DFT results

Calculations on MoO2Cl2 adsorbed on a full inhibitor layer of trimethoxy(propyl)silane (bound by Si(nPr)(OMe)3 + H* → SiC5H13O2* + CH4O; 2.8 per nm²), less one molecule per cell, on amorphous SiO2 surface with an OH density of 4.1 nm⁻² (1.45 nm² cell, gas at 10 Pa) with transition-state theory on r²SCAN+rVV10 (remark: not checked against measurements; one patch of a glass that a learned potential made; the slab has a lower form; with estimated vibrations) yield a log10 of the equilibrium fractional coverage by the intact molecule at 400 °C, ignoring reactions of -7.2.

With r²SCAN + Boltzmann transport with a constant relaxation time, we obtain for Bi2Pd5 (C2/m) (r2SCAN structure, axes b < c < a) (remark: this method missed its lab check on Hall coefficients for a constant mean free path) an orientationally averaged weak-field ordinary Hall coefficient at 295 K of 0.704 ×10⁻¹⁰ m³/C.

With ωB97M-V//ωB97X-D3(BJ), we obtain for gaseous TiCl3(OPh) (name: trichloro(phenoxo)titanium) a positive-ion energy change on relaxing from the neutral's geometry of -0.47 eV and an E(anion, optimized) − E(anion, neutral geometry) of -0.68 eV.

With TASK on r²SCAN geometries, we obtain for F-43m SiGe with [Ga_Ge] = 1.5×10²¹ cm⁻³ (6.25% of Ge sites) (ordered alloy, periodic array of neutral dopants, at the undoped r2SCAN lattice, no spin-orbit coupling) (remark: not checked against measurements) a VBM shift upon doping, with host-core alignment of 0.199 eV, a spectral weight PKm(k) of the valence band edge state of 96 %, a Ga character of the VBM of 6.0 %, a CBM shift upon doping, with host-core alignment of 0.113 eV, a spectral weight PKm(k) of the conduction band edge state of 99 % and a fraction of the conduction band edge state on gallium of 2.3 %.

Calculations on P trapped at a vacancy of Al in TiAl (P4/mmm) (P next to 8 Ti and 4 Al) with r²SCAN+rVV10 on rescaled r²SCAN geometries (remark: not checked against measurements; run without spin, though r2SCAN would give the crystal moments) yield a vacancy trapping energy of interstitial phosphorus neglecting zero-point energy (positive when trapping is favorable) of 4.63 eV and a zero-point-corrected vacancy binding energy E_bind of interstitial P (ZPE from r2SCAN, positive when binding is favorable) of 4.68 eV.

Calculations on the reaction H2* + Br* → HBr* + H* on Si-terminated TaSi2(10-12) with rev-vdW-DF2 (remark: this method missed its lab check; a lower path, on which other bonds change too, may exist) yield a ΔE‡ from the separately adsorbed reactants of 1.26 eV.

With r²SCAN+rVV10, we obtain for a vacuum-separated HfO2 (101) slab containing 8 cation planes and constructed from the nonpolar orthorhombic structure (space group Pbcn) (indexed on a 4.9 × 5.7 × 5.2 Å cell, bare) (remark: the same calculation in HSE06 missed its lab check; the k-mesh can miss a band edge) an average bulk-referenced IP of the two surfaces of 7.21 eV.

Calculations on the reaction Ti(HCl)(NH)Cl2* → Ti(NH)Cl2* + HCl* on N/Ti-terminated TiN(100) with harmonic transition-state theory on RPBE//rev-vdW-DF2 (remark: freeing the products takes more than this barrier; a reactant or product has no intact minimum) yield a log10 kf(200 °C) in s⁻¹ of 13.0, a log10 kf(300 °C) in s⁻¹ of 13.1 and a log10 kf(400 °C) in s⁻¹ of 13.1.

Calculations on MoOCl4 adsorbed on bare WC(0001), ending in W (0.88 nm² cell, gas at 10 Pa) with transition-state theory on optB88-vdW//r²SCAN+rVV10 (remark: not checked against measurements) yield a log10 of the equilibrium fractional coverage by the intact molecule at 250 °C, ignoring reactions of 0.0.

With GGA-PBEsol, we obtain for a random distribution of interstitial oxygen in AlRh (Pm-3m) (6.1 per 100 lattice sites) a shortest O–O distance of 2.37 angstrom, a smallest separation between any oxygen atom and its nearest aluminum neighbour of 1.75 angstrom, a smallest separation between any oxygen atom and its nearest rhodium neighbour of 2.02 angstrom, a shortest Al–Al distance of 2.76 angstrom, a smallest separation between any aluminum atom and its nearest rhodium neighbour of 2.32 angstrom and a shortest Rh–Rh distance of 2.67 angstrom.

Calculations on a Ga atom (bonded to 1 H at 1.54 Å and 3 N at 1.97 to 2.00 Å; 0.7 Å into the GaN from the interface) in a stack of Si3N4/GaN(1-100) interface with PBEsol ΔSCF on HSE06 geometries (remark: atoms' shifts narrowly missed their lab check; one small model of the interface) yield a Ga 2p chemical shift from the average binding energy in the bulk-like region of the GaN of -0.23 eV, an initial-state shift ΔEB of the Ga 2p level relative to its mean in the interior of the GaN of -0.18 eV and an electronic relaxation contribution to the Ga 2p BE shift from the average over interior gallium atoms of the GaN of -0.05 eV.

Calculations on the dissociation step *CH3N(C)CH2 → *CH3NC + *CH2 on the (110) facet of Mo with rev-vdW-DF2 (remark: this method missed its lab check) yield an activation barrier relative to the adsorbed reactant of 0.59 eV.